Computed values

## (100)-oriented D022-Ga₃Ti surface, film thickness 3.8 Å
PBE results
mean distance to the closest neighbouring atom: 2.630 angstrom
slab thickness between the outermost nuclei: 2.255 angstrom
shortest interatomic distance: 2.620 angstrom